First-principles data

## a-InGaZnO$_4$ obtained at a quenching rate of 3 K ps⁻¹, O atom (neighbours Ga at 1.89 Å (which has 5 O), Zn at 2.05 Å (4 O), Zn at 2.10 Å (5 O), In at 2.19 Å (4 O)), quenched, defect-free, sample ID 7
LAK ΔSCF on r²SCAN geometries results
remark: not checked against measurements; a learned potential made the glass
core-level O 1s binding-energy shift (relative to its element's mean in the defect-free film): -0.05 eV